* C15 TaV₂, neutral tantalum vacancy, 24-atom cell: PBEsol average nearest-neighbor outward relaxation at the defect site 0.037 Å, max. displacement of host atoms 0.071 Å
* BN in P-6m2: rev-vdW-DF2 lattice constant a 2.511 Å, cell parameter along the c axis 6.478 Å; vs expt.: a = 2.504, c = 6.661 Å (α, hexagonal)
* CoCuAl, (100) film, about 7 Å thick, with Sn for the outermost Al: PBE (remark: doubtful) average distance from each atom to its closest neighbor 2.491 Å, vertical height h between the lowest and highest atoms 6.556 Å, distance from a substituted site to the nearest host atom in the film 2.679 Å
* Cd5S2SeTe2 in Cm, neutral S vacancy (site 2 of 2), 30-atom cell, from the pure elements: PBE (remark: doubtful: it includes the strain energy of another functional's geometry) formation energy E_f 2.5 eV
* (1 1 1)-oriented B32 LiCd surface, 7.6 Å film: rSCAN DOS within ~0.2 eV of EF 0.372 states/eV per atom
* trigonal Hf₃CN₂ in P3̄m1: PET-OMat-S (machine-learned potential) mean atomic volume 12 Å³/atom
* (1 1 1)-oriented γ′-trinickel aluminide surface, 6.1 Å film: optB88-vdW DOS within ~0.2 eV of EF 1.031 states/eV per atom, spin polarisation near the Fermi level -40.99 %, maximum local spin moment 0.273 μ_B
* trigonal TaSi₃C₄ in P3m1, neutral interstitial carbon, 32-atom cell, from the pure elements: TPSS (remark: doubtful: it includes the strain energy of another functional's geometry) formation energy E_f 1.7 eV
* MgZnO2 in Pm, neutral Mg vacancy (site 3 of 3), 24-atom cell: PBEsol net magnetic moment of the simulation cell (spin only) 1.999 μ_B, maximum local spin moment 0.376 μ_B
* TaNb5As3P3 in Cm, Si substituting for As (next to 4 Nb and 2 Ta), 16.7% Si: LAK DOS within ~0.4 eV of EF 0.251 states/eV per atom
* hexagonal TaNbN₂ in P6̄m2, vanadium incorporated on the tantalum sublattice, 1 in 9: r2SCAN+SOC (remark: doubtful: it includes the strain energy of another functional's geometry) substitutional energy 0.1 eV
* orthorhombic InGa₄As₅ in Imm2: SevenNet-l3i5 (machine-learned potential) mean atomic volume 25 Å³/atom
* monoclinic GeSi₂N₄ in Pm, neutral antisite germanium on the silicon sublattice (site 3 of 4), 28-atom cell: PBEsol average nearest-neighbor outward relaxation at the defect site 0.074 Å, max. displacement of host atoms 0.079 Å
* (0 1 0)-oriented orthorhombic CaSn surface in Cmcm, 17.2 Å film: LDA (remark: doubtful: it includes the strain energy of another functional's geometry) γ_surf 0.5 J m-2
* trigonal Al₂PAs in P3m1: LDA computed E_gap 1.7 eV
* nickel germanide, (001) surface slab, about 9 Å thick, with Al for the outermost Ge: PBE (remark: doubtful) DOS within ~0.2 eV of EF 0.460 states/eV per atom
* tetragonal Ba₄TiFeTa₂O₁₂ in I4/mmm: r²SCAN crystal density 7.443 g/cm³, average distance from each atom to its closest neighbor 2.143 Å, lattice constant a 5.724 Å, cell parameter along the c axis 16.43 Å, mean nearest-neighbour (NN) distance of iron for a coordination number of 6 2.112 Å, mean nearest-neighbour (NN) distance of titanium for a coordination number of 6 2.009 Å
* (1 0 0)-oriented orthorhombic GaAl₄As₅ surface in Imm2, 4.0 Å film: PET-OMat-S+D3(BJ) (machine-learned potential) γ_surf 0.8 J m-2
* tetragonal Sn₂SeS in P4/mmm: revPBE (remark: doubtful: the cell and its end members may not have kept one structure) mixing energy relative to SnSe and SnS in the Fm3̄m structure 16.27 meV atom⁻¹
* cubic Nb₆AlGa in Pm3̄: LDA mean atomic volume 16 Å³/atom
* Cr2Te3 in R-3, (11-20) surface, 13.5 Å film: PBEsol γ_surf 0.7 J m-2
* (1 0 0)-oriented orthorhombic TiVO₄ surface in Cmmm, 6.4 Å film: PBEsol γ_surf 0.3 J m-2
* tetragonal ScTi₂TaO₈ in I4̄: PBE computed E_gap 2.9 eV
* cubic potassium hexachloropalladate(IV) in Fm3̄m, (1 1 1) surface, 17.2 Å film: PBE γ_surf 0.1 J m-2